Simulation summary

Crystal & System & Theory & Remark & Upper limit of log10 k∞ (k∞ in s⁻¹) at 200 °C & Upper limit of log10 k∞ (k∞ in s⁻¹) at 300 °C & Upper limit of log10 k∞ (k∞ in s⁻¹) at 400 °C \\
\hline
gas-phase reaction ZnMe(OtBu) → ZnMe + OtBu & - & a collision-limit estimate on r2SCAN-D4//PBE0-D3(BJ) & not checked against measurements & -21.2 & -14.3 & -9.4 \\
gas-phase reaction Pt(allyl)2 → Pt(allyl) + allyl & - & a collision-limit estimate on CCSD(T)//PBE0-D3(BJ) & not checked against measurements; the program warned about an electronic state & -22.9 & -15.2 & -9.9 \\
gas-phase reaction Ag(Me-amd) → Ag + Me-amd & Me-amd: N,N'-dimethylacetamidinato & a collision-limit estimate on r2SCAN-D4//PBE0-D3(BJ) & not checked against measurements & -3.0 & 0.4 & 2.7 \\
gas-phase reaction Sn(nacnac)2 → Sn(nacnac) + nacnac & nacnac: N,N'-dimethyl-2,4-pentanediiminato & a collision-limit estimate on PBE0-D3(BJ) & not checked against measurements & -8.5 & -3.2 & 0.5 \\
gas-phase reaction Zn(mmp)2 → Zn(mmp) + mmp & mmp: 1-methoxy-2-methyl-2-propoxo & a collision-limit estimate on r2SCAN-D4//PBE0-D3(BJ) & not checked against measurements & -19.6 & -12.4 & -7.3 \\
gas-phase reaction Mg(acac)2(NMe3) → Mg(acac)2 + NMe3 & acac: acetylacetonato & a collision-limit estimate on ωB97M(2)//PBE0-D3(BJ) & not checked against measurements & 10.6 & 11.9 & 12.8 \\
gas-phase reaction Ru(C2Me2)(CO)4 → Ru(CO)4 + butyne & C2Me2: 2-butyne, butyne: 2-butyne & a collision-limit estimate on CCSD(T)//PBE0-D3(BJ) & not checked against measurements & 6.8 & 8.9 & 10.4 \\
gas-phase reaction Ti(NMe2)3(OSiMe3) → Ti(NMe2)3 + OSiMe3 & - & a collision-limit estimate on ωB97M-V//PBE0-D3(BJ) & not checked against measurements; unsure, as CCSD(T) disagrees & -36.3 & -26.5 & -19.7 \\